With HISS, we obtain for a Sn3GeSi2(010) slab (Cm) (H-terminated 8.5 Å slab) a calculated lowest direct band-gap energy E_dir of 1.859 eV.

Calculations on Zr2VCo3 (P6_3/mmc) with SevenNet-l3i5 (machine-learned potential) (remark: without LO-TO splitting) yield a highest optical phonon frequency at Γ of 267 cm⁻¹.

With r2SCAN, we obtain for a MgLa3Y2(110) slab (P4/mmm) (film thickness 10.3 Å) an average DOS within approximately ±0.2 eV of the Fermi level of 1.449 states/eV per atom.

Calculations on In3BiSb2S6 (Cm) with vdW-DF2 yield a V/N of 30.1 Å3/atom.

Calculations on a ZrGaSe(100) slab (P4/nmm) (film thickness 9.1 Å) with v2-sregTM yield a workfunction of 4.27 eV.

Calculations on a HgGa2Se2(010) slab (C2/m) (film thickness 3.7 Å) with GW (G0W0 from r²SCAN) yield a calculated electronic band gap of 3.09 eV.

Calculations on HfNbN (P4/nmm) with HSE06 yield an average DOS within approximately ±0.4 eV of the Fermi level of 0.357 states/eV per atom.

With r²SCAN+D3(BJ), we obtain for a two-dimensional (2D) nanosheet of germanium monophosphide (R-3m) (2-layer) a mean nearest-neighbor separation of 2.336 angstrom, an out-of-plane distance between the outermost atoms of 12.20 angstrom and a mean interlayer spacing ⟨d⟩ of 7.667 angstrom.

With HSE06, we obtain for a neutral B vacancy in Ca3Pt6PdB2 (C2/m) (36-atom cell) an average DOS within approximately ±0.4 eV of the Fermi level of 0.274 states/eV per atom.

Calculations on a BaCaAs2(11-20) slab (P-6m2) (film thickness 11.8 Å) with rev-vdW-DF2 yield a workfunction of 2.89 eV.

Calculations on a perovskite scandium chromite(001) slab (film thickness 10.0 Å) with r²SCAN+rVV10 (remark: not the ground state) yield a net magnetization of 0.60 μB/atom.

Calculations on a Sn2Ge3S2Se3(010) slab (Cm) (film thickness 7.9 Å) with WC yield a conduction band minimum below the vacuum level of 3.86 eV.